At the r²SCAN on r²SCAN+rVV10 geometries level, adsorbed atomic N on fully NH-covered TiN(111), with NH on the N sites that continue the bulk lattice (surface coverage 1.08 nm⁻²) (remark: an idealized termination; a bond of the surface opens) shows a work function with the adsorbate of 2.94 eV.

At the r²SCAN on r²SCAN+rVV10 geometries level, intact adsorbed CoCp2 on pristine NiSi(010) in the Pnma setting with b as the smallest lattice parameter (surface coverage 0.89 nm⁻²) (remark: the thin slab distorts; the surface is metastable, as it has a lower form; partly dissociated, with a bond stretched by over 18%; a bond of the surface opens) shows a work function with the adsorbate of 3.83 eV.